V₂WZrC₄ [C2/m] was studied in DFT (r2SCAN), where its electronic DOS in a window of about ±0.2 eV centered on the Fermi energy equals 0.409 states/eV per atom, its shear modulus (VRH average) equals 191.2 GPa, its Young's modulus E in the Hill approximation equals 468.6 GPa, its Hill-averaged Poisson ratio equals 0.225, its longitudinal sound velocity v_l (polycrystalline) equals 7.928 km s⁻¹ and its isotropic aggregate V_S equals 4.721 km s⁻¹. Fe₂Ir₇ [P-31m] was studied in DFT (r2SCAN) (remark: not the ground state), where its electronic DOS in a window of about ±0.2 eV centered on the Fermi energy equals 1.001 states/eV per atom, its spin polarisation in the vicinity of the Fermi level equals 6.59 % and its max. atomic spin moment m_s equals 3.052 μB. Within DFT (r2SCAN), NiCuO₂ [I4₁22] (+1% equibiaxial strain in (100)) is found to have an electronic DOS in a window of about ±0.2 eV centered on the Fermi energy of 0.640 states/eV per atom, a strain-induced change in total energy of 1.376 meV/atom and an avg. in-plane stress (+ = tension) of 2.166 GPa. Within DFT (r2SCAN), Au₃Co [Pm-3m] (remark: not the ground state) is found to have an electronic DOS in a window of about ±0.2 eV centered on the Fermi energy of 0.330 states/eV per atom, an average band velocity magnitude at E_F of 7.755 10⁵ m/s and a max. atomic spin moment m_s of 2.063 μB. antiperovskite Sc3InN [Pm-3m] was studied in DFT-LDA, where its electronic DOS in a window of about ±0.2 eV centered on the Fermi energy equals 0.480 states/eV per atom. ZrNb3Fe [R3m] was studied in MS-PBEl, where its electronic DOS in a window of about ±0.2 eV centered on the Fermi energy equals 0.970 states/eV per atom. Within DFT (PBEsol), Ru3Ni3Ge2Si2 [Cm] (-0.5% biaxial strain in the (010) plane) is found to have an electronic DOS in a window of about ±0.2 eV centered on the Fermi energy of 0.685 states/eV per atom, a strain-induced change in total energy of 0.471 meV/atom and an avg. in-plane stress (+ = tension) of -1.149 GPa. Within optB88-vdW, Ru₄ReV₅ [P4/mmm] is found to have an electronic DOS in a window of about ±0.2 eV centered on the Fermi energy of 1.529 states/eV per atom. rutile VO2 [P42/mnm] was studied in DFT (r2SCAN), where its electronic DOS in a window of about ±0.2 eV centered on the Fermi energy equals 0.457 states/eV per atom, its spin polarisation in the vicinity of the Fermi level equals 100 % and its max. atomic spin moment m_s equals 0.960 μB. Ru₅MoSi₄ [P4/mmm] was studied in DFT (PBEsol) (remark: doubtful), where its electronic DOS in a window of about ±0.2 eV centered on the Fermi energy equals 0.267 states/eV per atom. VSiGe [P3₁12] was studied in DFT (PBEsol), where its electronic DOS in a window of about ±0.2 eV centered on the Fermi energy equals 0.608 states/eV per atom. Within mBEEF, Zn₆La₂Ca [P6/mmm] (ε_[0001] = +0.75%, uniaxial) is found to have an electronic DOS in a window of about ±0.2 eV centered on the Fermi energy of 0.755 states/eV per atom. Within LDA+U, GaPdGd [P-62m] is found to have an electronic DOS in a window of about ±0.2 eV centered on the Fermi energy of 0.654 states/eV per atom, a spin polarisation in the vicinity of the Fermi level of 4.46 % and a max. atomic spin moment m_s of 6.947 μB. AlFe₃Mo₂ [P4/mmm] was studied in DFT (PBEsol), where its electronic DOS in a window of about ±0.2 eV centered on the Fermi energy equals 0.747 states/eV per atom, its spin polarisation in the vicinity of the Fermi level equals 27.92 % and its max. atomic spin moment m_s equals 1.863 μB. Bi₅InBa₂ [I4mm] (uniaxial strain ∥ [110]: -3.6%, transverse dimensions constant) was studied in hybrid DFT (HSE06), where its electronic DOS in a window of about ±0.2 eV centered on the Fermi energy equals 0.539 states/eV per atom, its strain-induced change in total energy equals 5.861 meV/atom and its uniaxial stress (+ tensile, − compressive) equals -1.630 GPa. Within DFT (r2SCAN), V2Pd3 [I4/mmm] (+3% uniaxial strain along [110]) is found to have an electronic DOS in a window of about ±0.2 eV centered on the Fermi energy of 0.974 states/eV per atom, a strain-induced change in total energy of 4.459 meV/atom and a uniaxial stress (+ tensile, − compressive) of 3.598 GPa. Within DFT (r2SCAN), NiIr₈ [I4/mmm] (P = 15 GPa) is found to have an electronic DOS in a window of about ±0.2 eV centered on the Fermi energy of 1.009 states/eV per atom. Within DFT (r2SCAN), Ni2Mo2Si3Ge [P4mm] is found to have an electronic DOS in a window of about ±0.2 eV centered on the Fermi energy of 0.682 states/eV per atom. Within hybrid DFT (HSE06), In₂Pu [Fd-3m] (remark: doubtful: the average over energy may be far from the value at the Fermi level itself, and can even change the other way) is found to have an electronic DOS in a window of about ±0.2 eV centered on the Fermi energy of 0.837 states/eV per atom. CuNb₈ [I4/mmm] was studied in DFT (PBEsol), where its electronic DOS in a window of about ±0.2 eV centered on the Fermi energy equals 1.014 states/eV per atom. Within hybrid DFT (HSE06), Ni2Se3 [R-3m] (on the lattice of Pd2Se3) is found to have an electronic DOS in a window of about ±0.2 eV centered on the Fermi energy of 0.565 states/eV per atom. Al₂Ta₂Ti [P4/mbm] (fixed TiMo₂Al₂ cell) was studied in MS-B86bl, where its electronic DOS in a window of about ±0.2 eV centered on the Fermi energy equals 0.611 states/eV per atom. Cu₆Si [P4/mmm] was studied in DFT (r2SCAN), where its electronic DOS in a window of about ±0.2 eV centered on the Fermi energy equals 0.277 states/eV per atom, its elastic stiffness coefficient c11 equals 231.8 GPa, its elastic stiffness coefficient c12 equals 45.73 GPa, its elastic stiffness coefficient c13 equals 149.8 GPa, its elastic stiffness coefficient c33 equals 161.5 GPa and its elastic stiffness coefficient c44 equals 61.83 GPa. IrTiZr [Imma] (+1% equibiaxial strain in (001)) was studied in MS-PBEl, where its electronic DOS in a window of about ±0.2 eV centered on the Fermi energy equals 0.734 states/eV per atom. Within hybrid DFT (HSE06), Mg3Pd4Al [I4/mmm] is found to have an electronic DOS in a window of about ±0.2 eV centered on the Fermi energy of 0.328 states/eV per atom. Within DFT (PBEsol), Co₄Ge [C2/c] (spin-restricted) is found to have an electronic DOS in a window of about ±0.2 eV centered on the Fermi energy of 2.266 states/eV per atom and an energy difference ΔE relative to the calculation started from ferromagnetic (FM) order of 116.4 meV per Co atom. Within DFT (PBEsol), L12 AlPt₃ is found to have an electronic DOS in a window of about ±0.2 eV centered on the Fermi energy of 0.655 states/eV per atom and an average band velocity magnitude at E_F of 3.876 10⁵ m/s. Within DFT (r2SCAN), TiNbInC [P-3m1] (on the lattice of HfNbInC) is found to have an electronic DOS in a window of about ±0.2 eV centered on the Fermi energy of 0.349 states/eV per atom, a shear modulus (VRH average) of 85.12 GPa, a Young's modulus E in the Hill approximation of 199.8 GPa, an elastic stiffness coefficient c11 of 231.7 GPa, an elastic stiffness coefficient c12 of 41.19 GPa and an elastic stiffness coefficient c13 of 44.46 GPa. Within DFT (r2SCAN), GaAlZnPtSc₄ [R3m] is found to have an electronic DOS in a window of about ±0.2 eV centered on the Fermi energy of 0.473 states/eV per atom. W₃Zr₂Nb₃ [Immm] (fixed Nb₃V₂W₃ cell) was studied in hybrid DFT (HSE06), where its electronic DOS in a window of about ±0.2 eV centered on the Fermi energy equals 0.701 states/eV per atom. Within DFT (r2SCAN), AuPd₅P [P4/mmm] is found to have an electronic DOS in a window of about ±0.2 eV centered on the Fermi energy of 0.461 states/eV per atom, a shear modulus (VRH average) of 48.86 GPa, a Young's modulus E in the Hill approximation of 134.2 GPa, an elastic stiffness coefficient c11 of 230.7 GPa, an elastic stiffness coefficient c12 of 170.3 GPa and an elastic stiffness coefficient c13 of 134.6 GPa. Within DFT (r2SCAN), OsTa₃ [Pm-3n] (ε_[110] = +1.5%, uniaxial) is found to have an electronic DOS in a window of about ±0.2 eV centered on the Fermi energy of 0.563 states/eV per atom, a strain-induced change in total energy of 3.165 meV/atom and a uniaxial stress (+ tensile, − compressive) of 3.927 GPa.